First-principles data

Formula & Case & Functional & Remark & Result \\
\hline
Al3Sc & (112) surface, L12 structure, unreconstructed, vicinal to (111), second lowest-energy edge termination in PBEsol at midway chemical potentials, whose least coordinated atom is Al with 7 neighbours, with 0.33 fewer Sc atoms per period than the crystal and its terraces would have & GGA-PBEsol & not checked against measurements & work function φ 4.14 eV \\
Cl substituting for Ni at the Σ7 (321)[-111] symmetric tilt grain boundary in CsCl-type NiAl & one solute atom per 0.92 nm² & r2SCAN meta-GGA & not checked against measurements & change in ideal work of separation per segregant atom, Rice-Wang thermodynamic model, segregant at its most favourable site on either fracture surface (negative if embrittling) -4.10 eV; ΔW$_{sep}$ (solute at its lowest-energy fracture-surface site) -0.71 J m-2; fracture-surface segregation energy, lowest over the sites of both surfaces, relative to substitutional solute in bulk NiAl (negative = attractive) -5.69 eV \\
SiBr adsorbed on Si-terminated TiSi(210) (axes b < c < a) & - & rev-vdW-DF2 & this method missed its lab check; some starts fell apart, so it may be short-lived & E$_{form}$ (ref. SiH$_{4}$(g), HBr(g), H$_{2}$(g)) -1.31 eV \\
substitution of C$_{2}$H$_{3}$N$_{4}$⁻ for H$_{2}$O in aqueous [Ru(H$_{2}$O)$_{6}$]³⁺ to form [Ru(C$_{2}$H$_{4}$N$_{4}$)(OH)(H$_{2}$O)$_{4}$]²⁺ & ligand, in any protonation state: 3-amino-1,2,4-triazole & r2SCAN-D4/SMD//B3LYP-D4 with no outer waters & the same calculation in ωB97M-V/SMD missed its lab check; the method's mean absolute error on like measurements is 8.8 log units & log10 K$_{assoc}$ at T = 25 °C 35.8 \\
H-covered Si(001)-2×1 & reaction GeH3SiH3(g) + H* → SiH3* + GeH4(g) (exchange with a surface group; the two bonds swap partners) at a surface Ge atom next to Ge, 2.36 nm² cell & transition-state theory on HSE06-D3(BJ)//r2SCAN+rVV10 with a CCSD(T) cluster correction & not checked against measurements & log10(r/s⁻¹) per free site from the gas at 1 Torr and 400 °C -13.3; log10(r/s⁻¹) per free site from the gas at 1 Torr and 600 °C -9.6; log10(r/s⁻¹) per free site from the gas at 1 Torr and 800 °C -7.2; log10(r/s⁻¹) per free site from the gas at 1 Torr and 1000 °C -5.5; log10(k$_{f}$/s⁻¹) at 400 °C starting from the adsorbed pre-reaction complex -5.5; log10(k$_{f}$/s⁻¹) at 600 °C starting from the adsorbed pre-reaction complex -1.2 \\
amorphous InGaZnO4 of low density (5.53 g/cm³) & Ga atom (bonded to 4 O; 3.68 Å from the defect) at interstitial H (charge -1; as H on metal; nearest metals In at 1.8 Å, In at 2.0 Å, In at 3.3 Å, Zn at 3.4 Å and Ga at 3.4 Å) & r2SCAN meta-GGA & not checked against measurements; a learned potential made the glass; usually not the lowest form at this charge; without the cell's charged background, about 0.2 eV higher per unit of positive charge; with the core hole its sign may differ & Ga 1s BE shift (initial state only) vs. mean Ga BE of the defect-free film 0.30 eV; initial-state Ga 1s core-level binding energy shift relative to the same atom in the defect-free structure -0.18 eV \\
oxygen vacancy near the a-HfO$_{2}$/a-In$_{3}$GaZn$_{2}$O$_{8}$ interface & z = 2.1 Å into a-HfO$_{2}$ (z = 0 at interface 2), bonding neighbors: 4 Hf, E$_{F}$ = 0 at the a-In$_{3}$GaZn$_{2}$O$_{8}$ VBM, O$_{2}$ molecules as chemical potential reference & r2SCAN meta-GGA & one site in one model; a lower structure may be missing; not checked against measurements & E$_{f}$ (q = +2) 0.11 eV \\
a-HfO$_{2}$ slab with 6.7 surface OH per nm² & reaction O-H* + Hf(NMe2)4 → O-Hf(NMe2)3* + HNMe2 (Hf(NMe2)4 = tetrakis(dimethylamido)hafnium) at a full inhibitor layer of iodoethane (bound by EtI → C2H5* + I*; 1.7 per nm²), less one molecule per cell,, 1.19 nm² slab cell, gas phase at 10 Pa & transition-state theory on ωB97M-V//r2SCAN+rVV10 & not checked against measurements; one patch of a glass that a learned potential made; other bonds change too; with estimated vibrations & base-10 logarithm of the per-site net rate in s⁻¹ at 150 °C, assuming no competing reactions 4.1; base-10 logarithm of the per-site net rate in s⁻¹ at 250 °C, assuming no competing reactions 4.1; base-10 logarithm of the per-site net rate in s⁻¹ at 350 °C, assuming no competing reactions 3.7 \\
breakdown of Si(CH$_{3}$)$_{2}$(OH) already adsorbed on molybdenum (110) into Si(CH$_{3}$)(OH)* and CH$_{3}$* & - & r2SCAN+rVV10//rev-vdW-DF2 & not checked against measurements & reaction energy at infinite separation of the adsorbed species -0.41 eV \\
unmodified tungsten (110) & ordered monolayer of the amine C18H39N (R-NH2 → RNH2*, R = octadecyl), 4.04 molecules/nm², 2 per cell & rev-vdW-DF2 & this kind of calculation missed its lab check; such tilts were far too large & average tail tilt angle from the surface normal 47 ° \\
gaseous Ti((CH3)3CNH)I3 & - & ωB97X-D3(BJ) & - & total dipole moment 4.04 D \\
Ti/1H-TaS$_{2}$ free-standing monolayer with one S2 double vacancy, both S atoms of a column removed (one Ti atom) & - & rev-vdW-DF2 & not checked against measurements & barrier to cross the sheet from its landing position 2.83 eV \\
the reactant complex of the gas-phase ligand exchange AlF3 + Si2H6 → AlHF2 + SiH3SiH2F & singlet & ωB97X-D3(BJ) & - & r(Al–F) of the scissile bond 1.65 angstrom; MBO(Al–F) for the bond broken during the reaction 1.07; r(Si–H) of the scissile bond 1.53 angstrom; MBO(Si–H) for the bond broken during the reaction 0.68; aluminum–hydrogen distance for the bond that the reaction forms 1.84 angstrom; Al-H MBO (bond formed on reaction) 0.27 \\
MoCl + S⁻ channel of DEA to gaseous MoSCl & - & PBE0-D3(BJ)//ωB97X-D3(BJ) & not checked against measurements & thermodynamic threshold (T = 0 K) 2.24 eV \\
amorphous indium gallium zinc oxide with an atomic ratio of In:Ga:Zn = 4:1:1 & Ga atom (neighbours O at 1.85, 1.89, 1.90, 1.91 and 2.13 Å; nearest metal Ga at 2.88 Å), quenched, defect-free, sample ID 4 & r2SCAN meta-GGA & not checked against measurements; a learned potential made the glass & Ga 1s BE shift (initial state only) vs. mean Ga BE of the defect-free film -0.02 eV \\
C$_{2}$H$_{5}$* → C$_{2}$H$_{4}$* + H* on N/Ti-terminated TiN(100) & - & harmonic transition-state theory on RPBE//rev-vdW-DF2 & - & log10 of the forward rate constant in s⁻¹ at 200 °C 0.4; log10 of the forward rate constant in s⁻¹ at 300 °C 2.7; log10 of the forward rate constant in s⁻¹ at 400 °C 4.3; log10 of the site-normalized backward rate constant in s⁻¹ at unit coverages, 300 °C 9.7 \\